{"formula": "Al2Cu", "sg": "I41/amd", "xc": "PET-OMAD-S (machine-learned potential)", "formation energy [eV atom⁻¹]": -0.10, "lab value": "Al2Cu (I4/mcm): formation enthalpy = -9.75 kcal/mol (298 K)"}
{"formula": "TiMoTaO6", "sg": "P-31c", "xc": "r2SCAN", "formation energy [eV atom⁻¹]": -2.79}
{"formula": "BiGaO2S", "sg": "P4mm", "xc": "PBEsol", "formation energy [eV atom⁻¹]": -1.30}
{"formula": "YGaI", "sg": "P-3m1", "xc": "HSE06+D3(BJ)", "remark": "doubtful: it includes the strain energy of another functional's geometry", "formation energy [eV atom⁻¹]": -1.40}
{"formula": "Zn5STe4", "sg": "I-4", "xc": "PBEsol", "formation energy [eV atom⁻¹]": -0.46}
{"formula": "ordered Mg0.4Cd0.2Zn0.4Te", "sg": "I-4m2", "xc": "r2SCAN", "formation energy [eV atom⁻¹]": -0.75}
{"formula": "KLiCd3O4", "sg": "Cm", "xc": "SCAN+rVV10", "remark": "doubtful: it includes the strain energy of another functional's geometry", "formation energy [eV atom⁻¹]": -1.44}
{"formula": "In3S4", "sg": "P-43m", "xc": "PBEsol", "formation energy [eV atom⁻¹]": -0.46}
{"formula": "C4H15B11Br6Sn", "sg": "P-1", "xc": "r2SCAN+rVV10", "formation energy [eV atom⁻¹]": -0.33}
{"formula": "palladium(II) fluoride (PdF2)", "sg": "Fm-3m", "xc": "vdW-DF2", "formation energy [eV atom⁻¹]": -1.20, "lab value": "PdF2 (phase not stated): formation enthalpy = -468.6 kJ/mol (298.15 K)"}
{"formula": "Ag12Sn2BiSb", "sg": "I4/mmm", "xc": "r2SCAN", "formation energy [eV atom⁻¹]": 0.05}
{"formula": "Sc3Sb2Se", "sg": "Immm", "xc": "r2SCAN+SOC", "formation energy [eV atom⁻¹]": -1.37}
{"formula": "Lu4Sb2BiAs", "sg": "R3m", "case": "R3m order with 30% unlike pairs", "xc": "r2SCAN", "formation energy [eV atom⁻¹]": -1.25}
{"formula": "Sn2MnTe2F2", "sg": "P-4m2", "xc": "r2SCAN", "formation energy [eV atom⁻¹]": -1.14}
{"formula": "RbAlS2", "sg": "P42/m", "xc": "PBEsol", "formation energy [eV atom⁻¹]": -1.28}
{"formula": "MnAu14Sn", "sg": "P4/mmm", "xc": "PBEsol", "formation energy [eV atom⁻¹]": -0.01}
{"formula": "Ni5Ag4", "sg": "I4/m", "xc": "PBEsol", "formation energy [eV atom⁻¹]": 0.28}
{"formula": "Hg7Cu", "sg": "Fmmm", "xc": "PET-OMat-S (machine-learned potential)", "formation energy [eV atom⁻¹]": 0.15}
{"formula": "Mg2Lu2O5", "sg": "P63/mmc", "xc": "r2SCAN", "formation energy [eV atom⁻¹]": -3.31}
{"formula": "NaCaYF6", "sg": "P3", "xc": "HSE06", "formation energy [eV atom⁻¹]": -3.95}
{"formula": "ordered ZnS0.25Te0.75", "sg": "R3m", "xc": "PBEsol", "formation energy [eV atom⁻¹]": -0.45}
{"formula": "YCoGe", "sg": "P63/mmc", "xc": "HSE06", "remark": "doubtful: it includes the strain energy of another functional's geometry", "formation energy [eV atom⁻¹]": -0.37}
{"formula": "Au5Al3", "sg": "P4/mmm", "xc": "r2SCAN+SOC", "remark": "doubtful: it includes the strain energy of another functional's geometry", "formation energy [eV atom⁻¹]": -0.33}
{"formula": "Na3VTe4", "sg": "R3m", "xc": "PBEsol", "formation energy [eV atom⁻¹]": -0.53}
{"formula": "MnAuNiAl", "sg": "Pmmm", "xc": "PBEsol", "remark": "not the ground state", "formation energy [eV atom⁻¹]": -0.24}
{"formula": "Cu8Sn3", "sg": "C2/m", "xc": "SevenNet-0 (machine-learned potential)", "formation energy [eV atom⁻¹]": 0.02}
{"formula": "silver perrhenate (AgReO4)", "sg": "I41cd", "xc": "r2SCAN", "formation energy [eV atom⁻¹]": -1.40, "lab value": "AgReO4 (I41/a): formation enthalpy = -176 kcal/mol (298 K)"}
{"formula": "PtNiAl2", "sg": "P4/mmm", "xc": "HSE06", "formation energy [eV atom⁻¹]": -0.92}
{"formula": "CsPCl6", "sg": "F-43m", "xc": "PBEsol", "formation energy [eV atom⁻¹]": -1.05}
{"formula": "ScZrBi", "sg": "I4/mmm", "xc": "PBEsol", "formation energy [eV atom⁻¹]": -0.57}
{"formula": "Mg7S5SeTe", "sg": "R3m", "xc": "LDA", "remark": "doubtful: it includes the strain energy of another functional's geometry", "formation energy [eV atom⁻¹]": -1.45}
{"formula": "ordered Ga0.875Al0.125Se", "sg": "P3m1", "xc": "r2SCAN+D3(BJ)", "formation energy [eV atom⁻¹]": -0.70}